Calculated properties

Calculations on Ga on As's site near the interface of Al2O3 on cation-terminated In0.5Ga0.5As(001) (0.7 Å into the In0.5Ga0.5As from interface 2, the lower cation-terminated (001) face of In0.5Ga0.5As against Al2O3, at a site bonded to 2 Ga + 2 In) with HSE06 (remark: one site in one model; one charge is only metastable; its depth differs with its charge; this method missed its lab check) yield a Fermi level position above the In0.5Ga0.5As VBM where the stable charge state changes between -1 and -2 of 0.74 eV, a depth of the (-1/-2) level below the In0.5Ga0.5As conduction band minimum of -0.23 eV, a (-1/-2) charge transition level above the VBM of amorphous Al2O3 of 2.67 eV and a thermodynamic transition level (-1/-2), energy below the conduction band minimum of amorphous Al2O3 of 2.77 eV.
With r²SCAN + one-dimensional multiphonon theory with HSE06 coupling, we obtain for a Ti vacancy (V_Ti) in rutile titanium dioxide (P42/mnm, tetragonal) (total spin moment of 1 μB in the -3 charge state and 0 μB in the -4 charge state) (remark: one charge is never the lowest (negative U); one charge would lose its carrier to a band; depends on the cell's size; such values missed their lab check badly, and real capture can be far faster) a direct multiphonon electron capture cross-section at 300 K, charge state -3 of 1.9e-20 cm².